Within HSE06 on r2SCAN+rVV10 geometries, ZrO₂ (polar orthorhombic Pca2₁) doped with La on 6.25% of the cation sublattice and charge-balanced by vacancies on 1.56% of O sites ((111) epitaxial film, biaxial strain of 0%, alloy modelled by one Zr₃₀La₂O₆₃ SQS, spatially uniform switching where the spacer layers turn polar and the polar layers turn into spacers) (remark: not checked against measurements) is found to have a polarisation switching barrier of 34.0 meV per formula unit.